r2SCAN meta-GGA gives the (110) surface of In2PN (I-42d) a surface formation energy of 0.96 J m-2.
linear response in PBEsol predicts that Zn2GaAl2 (I4/mmm, tetragonal) has an electron-phonon coupling constant of 0.60.